First-principles data

We ran DFT-r2SCAN on Al$_4$Ga$_2$Sr (Cmmm) and found that its absorption cross section per unit volume of a small sphere in water from 400 to 700 nm is 8.7 μm²/μm³ and its absorption cross section per unit volume of a small sphere in water from 700 to 1350 nm is 3.5 μm²/μm³. We ran DFT-r2SCAN on Sn$_2$Mn$_3$Ge (P6/mmm) and found that its absorption cross section per unit volume of a small sphere in water from 400 to 700 nm is 18 μm²/μm³ and its absorption cross section per unit volume of a small sphere in water from 700 to 1350 nm is 5.5 μm²/μm³. When LaBa$_2$F$_8$ (Immm) is calculated with DFT-r2SCAN, the absorption cross section per unit volume of a small sphere in water from 400 to 700 nm is 1.9 μm²/μm³ and the absorption cross section per unit volume of a small sphere in water from 700 to 1350 nm is 7.8 μm²/μm³. We ran DFT-r2SCAN on Ru5CuAl6 (Immm) and found that its absorption cross section per unit volume of a small sphere in water from 400 to 700 nm is 18 μm²/μm³ and its absorption cross section per unit volume of a small sphere in water from 700 to 1350 nm is 8.7 μm²/μm³.